First-principles data

formula & space group & system & functional & remark & result \\
\hline
N vacancy near the interface of Si3N4 on polar GaN surfaces & - & interface 2, GaN (000-1) (N face)/amorphous Si3N4, d = 2.2 Å into the Si3N4, site bonded to 3 Si atoms & hybrid DFT (HSE06) & one site in one model; one charge is only metastable; the glass itself may hold the carrier; this method missed its lab check & 0/-1 CTL relative to the GaN VBM 3.90 eV; conduction band minimum of GaN minus the (0/-1) charge transition level -0.69 eV; ε(0/-1) − E_VBM, a-Si3N4 3.55 eV; depth of the (0/-1) defect level below the conduction band edge of amorphous Si3N4 0.89 eV \\
In-Ga-Zn oxide (amorphous, 1:4:1 metal atomic ratio) & - & Ga atom (bonded to 4 O; 3.13 Å from the defect) at an O vacancy holding two H (charge 0; as two H on metals; the missing O was bonded to 3 Ga and 1 Zn; nearest metals Ga at 1.7 Å, Ga at 2.0 Å, Ga at 2.4 Å, Zn at 2.7 Å and Ga at 3.5 Å) & HSE06 on r2SCAN geometries & such values missed their lab check; a learned potential made the glass & NQCC C_Q for Ga-71 9.2 MHz \\
hydroxylated anatase TiO2(001), with 4.7 terminal OH per nm² & - & reaction O-H* + MgCp2 → O-Mg(C5H5)* + CpH (first ligand exchange), 1.28 nm² cell & rev-vdW-DF2//r2SCAN+rVV10 & r2SCAN+rVV10 missed its lab check on barriers; charge probably enters the slab's conduction band, so it's sensitive to the k-mesh and method & TS energy vs. separated reactants -0.36 eV; reverse activation barrier measured from the adsorbed final state 0.67 eV \\
In-Ga-Zn oxide (amorphous, 1:1:2 metal atomic ratio) & - & O atom (bonded to 3 In and 1 Ga at 1.92 to 2.20 Å), melt-quench model no. 7, without defects & DFT (r2SCAN) & such values missed their lab check; a learned potential made the glass & C_Q(¹⁷O) -2.52 MHz; quadrupolar asymmetry parameter ηQ 0.77 \\
extra Ti atom in porous organosilicate glass (SiCOH) with two methyl groups to three Si & - & charge state +1, averaged over cells & DFT (r2SCAN) & the glass is a bond-switching model & Ti Bader charge, initial configuration of migration 1.78 e; net spin moment at the initial site of the migration path 1 μ_B; nearest-neighbour distance of Ti in the initial state of migration 1.74 angstrom; strain energy of the glass in the initial state of migration 6.46 eV \\
an intermediate of the gas-phase oxidative addition TaHCp2 + SiH4 → TaH2(SiH3)Cp2 & - & triplet, with both the old and the new bonds & r2SCAN-D4//ωB97X-D3(BJ) & not checked against measurements; strong spin-orbit coupling is left out & H − H(separated reactants) at 298 K 57.8 kJ/mol \\
wurtzite GaN & - & zinc–beryllium complex (Zn_Ga–Be_i), charge +1, Cs symmetry, local vibrational mode: the 3rd highest of 7, in a phonon gap & HSE06 at r2SCAN's lattice & its lab check passed, but had no case like this & harmonic vibrational frequency 516 1/cm \\
perovskite (BaTiO3)_8 containing 1 Ba-site La and 1 O-site N & - & zero-stress geometry with Cm symmetry, lowest-energy atomic arrangement found, axes chosen so that apc ≤ bpc ≤ cpc & DFT (LDA) & the same calculation in PBEsol on the r2SCAN+rVV10 structure missed its lab check & clamped-ion permittivity ε∞,a 6.55; ε^∞_bb 6.55; clamped-ion dielectric constant in the c direction 6.76 \\
amorphous In-Ga-Zn oxide (In:Ga:Zn = 1:2:1) & - & O atom (bonded to 2 Ga and 2 Zn; 3.69 Å from the defect) at an O vacancy with one H 3.3 Å away (charge -1; as H on metal; the missing O was bonded to 2 Ga and 1 Zn; the metals nearest to the vacant site are In at 1.5 Å, Ga at 1.8 Å, Zn at 2.1 Å, In at 3.2 Å and Ga at 3.3 Å) & DFT (r2SCAN) & not checked against measurements; a learned potential made the glass; metals trap two of the electrons, and in HSE06 such forms are almost never as stable as charge +1; without the cell's charged background, about 0.2 eV higher per unit of positive charge; with the core hole its sign may differ & initial-state contribution to the O 1s binding energy shift from the average over O atoms in the defect-free film -0.01 eV; defect-induced initial-state shift in the O 1s binding energy of the same atom -0.81 eV \\
atomic H adsorbed on Ru(10-15) precovered with 1.8 dmpd per nm² & - & 1.69 nm² cell, dmpd: 2,4-dimethylpentadienyl & r2SCAN+rVV10//rev-vdW-DF2 & the same calculation in rev-vdW-DF2 missed its lab check on clean surfaces; the clean surface's cell may differ in width & ΔΔE_ads vs. clean surface (positive = weaker binding) -0.02 eV \\
chlorinated m-HfO2(-111) with 9.2 Cl/nm² & - & reaction Hf(dmae)2* + Cl* + Hdmae(g) → Hf(dmae)3* + HCl(g) (dmae = 2-dimethylaminoethoxide) at a top Hf atom (originally bonded to 4 O and 3 Cl), 1.31 nm^2 surface supercell & ωB97M-V//r2SCAN+rVV10 & not checked against measurements; includes the strain of a crowded layer; may include a rearrangement of the surface & ligand uptake energy (negative = exothermic) -0.04 eV \\
F_S in free-standing puckered monolayer SnS & - & - & rev-vdW-DF2 & a carrier spreads over the cell; its spin or shape changed in this method; not checked against measurements & neutral-defect formation energy versus F2(g) and α-S -1.48 eV \\
NiF2 (110) & - & reaction NiBr2* → Ni vacancy + NiBr2(g) at a top Ni atom (originally bonded to 5 F), 1.20 nm^2 surface supercell & HSE06-D3(BJ)//r2SCAN+rVV10 & not checked against measurements & energy to desorb the etch product 4.25 eV \\
4H-SiC & - & phosphorus–scandium complex (P_Si–Sc_Si), 4H polytype, charge +1, spin 1/2, on the quasi-cubic site of Si and the quasi-cubic site of Si, about C1 symmetry, nucleus: Si with 4 C at 1.86 to 1.88 Å, 1.86 Å from the atom with the most spin & DD-PBE0 on HSE06 geometries & - & Voronoi spin population of the atom 0.001 electrons \\
exit-channel complex of the gas-phase Ga(C2H5)3 + Ga(CH3)3 → Ga(C2H5)2(CH3) + Ga(C2H5)(CH3)2 ligand exchange & - & spin multiplicity 1 & ωB97X-D3(BJ) & - & Ga-C distance (shorter bond that the reaction breaks) 2.19 Å; Ga-C Mayer bond order (shorter bond that the reaction breaks) 0.52; Ga-C distance (longer bond that the reaction breaks) 3.69 Å; Ga-C Mayer bond order (longer bond that the reaction breaks) 0.00; Ga···C separation for the shorter bond made in the reaction 1.98 angstrom; Ga-C Mayer index, shorter of the reaction's new bonds 1.07 \\
α-cristobalite SiO2(101) with 4.9 single silanols per nm² & - & reaction O-MoCl4* + iPrOH → O-MoCl3(OiPr)* + HCl (co-reactant's ligand exchange; following O-H* + MoCl5 → O-MoCl4* + HCl; the grafted Mo is bonded to one O of the surface), 1.63 nm² cell & rev-vdW-DF2//r2SCAN+rVV10 & r2SCAN+rVV10 missed its lab check on barriers; the path ends above the lowest product, and the step's own rise may be far lower & overall reaction barrier, maximum energy rise from any state to a subsequent state, including product desorption 1.16 eV \\
amorphous gallium zinc oxide with an atomic Ga:Zn ratio of 1:5 & - & O atom (bonded to 4 Zn; 2.94 Å from the defect) at an O vacancy (charge 0; the missing O was bonded to 4 Zn; nearest metals Zn at 1.5 Å, Zn at 1.5 Å, Zn at 1.9 Å, Zn at 2.4 Å and Zn at 3.4 Å) & LAK on r2SCAN geometries & such values missed their lab check; a learned potential made the glass & C_Q(¹⁷O) 1.70 MHz \\
mono-Cl-terminated Ge(111), one Cl per top-layer Ge & - & removal of one surface atom as GeCl(g), 1.25 nm^2 surface supercell & HSE06//r2SCAN+rVV10 & not checked against measurements; an upper bound & minimum removal energy over the sites sampled, any ligands coming from the surface 4.50 eV \\
CHCHCH* → C2H2* + CH* on the Si/Ti-terminated C54-TiSi2(131) surface, indexed with a < b < c & - & - & RPBE//rev-vdW-DF2 & a much lower path may exist & forward activation barrier from the adsorbed reactant 1.25 eV \\
elementary step (CH3)2NNH2(ad) → CH3N(CH2)NH2(ad) + H(ad) on acac-modified Mo(110) (ligand density 2.3 nm⁻²) & - & 1.75 nm² cell, acac: acetylacetonate & optB88-vdW//rev-vdW-DF2 & the same calculation in rev-vdW-DF2 missed its lab check on clean surfaces' barriers; the layer has a lower arrangement that the search missed; the clean surface's cell may differ in width & change in transition-state energy from the clean surface, with both energies relative to the gas 0.60 eV \\
layered hexagonal (held flat) GaN with Ca on 8.33% of the cation sites and Si on 8.33% of the cation sites & - & clamped to the wurtzite phase's (0001) plane at 0% biaxial strain, one quasi-random Ga40Ca4Si4N48 cell & r2SCAN+rVV10 & - & CN_eff(N) 3.1; average length of bonds to N 1.853 angstrom \\
post-reaction complex of the gas-phase ligand exchange WCl6 + Al(N(CH3)2)3 → W(N(CH3)2)Cl5 + Al(N(CH3)2)2Cl & - & spin multiplicity 1 & ωB97M-V//ωB97X-D3(BJ) & not checked against measurements & H − H(separated reactants) at 298 K -176.2 kJ/mol \\
TiSi & Pnma & vacancy-mediated migration of hafnium, on the Ti site, paired with a V_Ti, axes b < c < a & PBEsol on r2SCAN geometries & the same calculation in r2SCAN missed its lab check & diffusion activation energy at constant vacancy concentration 3.50 eV \\
abstraction reaction Zn(C2H5)2 + NH2 → Zn(C2H4)(C2H5) + NH3 in the gas phase & - & - & CCSD(T)//ωB97X-D3(BJ) & - & ΔHr(T = 298 K) -56.9 kJ/mol \\